Calculated properties

DFT-r2SCAN gives cubic Ra2YBiO6 in Fm-3m a calculated direct band gap of 2.58 eV. PBEsol+DMFT at 600 K with a fixed double counting predicts that orthorhombic Fe4ZnB4 in Immm (double counting: fixed, kelvin: 600) has a proportion of states on the magnetic ions at the poorer edge of the DMFT band gap, defined as 0 if the gap is absent or set by a broad band of 0.0 %.